1. RhLaCa2Ba [P4/mmm]: r2SCAN EFG tensor eigenvalue Vzz for Ba -0.21 ×10²¹ V/m², barium electric field gradient (EFG) asymmetry parameter 0.00, modulus of the barium nuclear quadrupole coupling e²Qq/h 1.22 MHz, position of the highest-frequency peak in the barium NQR spectrum 0.609 MHz, EFG tensor eigenvalue Vzz for Ca -5.15 ×10²¹ V/m², calcium electric field gradient (EFG) asymmetry parameter 0.07
2. GdErAg2S4 [Cmm2]: r2SCAN shifted to the HSE06 gap (remark: 4f levels left out) calculated absorption onset energy minus bandgap 0.56 eV, direct optical absorption onset E_onset at 10 μm⁻¹ 3.19 eV, α_direct at λ = 589 nm 0.00 per μm, limiting efficiency of a 0.5-micrometre-thick solar cell based on the direct absorption spectrum 5.8 %
3. FeNiLaCaO6 [Pc]: r2SCAN+U average net Bader charge per Ca atom 1.62 e, average net Bader charge per La atom 2.18 e, average net Bader charge per Ni atom 1.42 e, average net Bader charge per Fe atom 1.97 e, average net Bader charge per O atom -1.20 e
4. CrW6Ti [P4/mmm]: r2SCAN V/N 15 Å³/atom
5. TlAgI3 [P21/m]: r2SCAN+rVV10 band center ε_5p − EF of occupied I states -1.98 eV
6. Au2Ca2Sr [P4/mbm]: r2SCAN mean Sr Bader volume 27.5 Å3, mean Ca Bader volume 16.2 Å3, mean Au Bader volume 41.6 Å3
7. PtNi6Mo [Fmmm]: r2SCAN elastic stiffness C11 382 GPa, elastic stiffness C12 208 GPa, elastic stiffness C13 147 GPa, elastic stiffness C22 293 GPa, elastic stiffness C23 213 GPa, elastic stiffness C33 398 GPa
8. K2PtAs2Se6 [P-3]: r2SCAN+rVV10 shifted to the HSE06 gap ordinary index no at 589 nm (E ⊥ c) 3.74, c-axis refractive index at 589 nm 2.88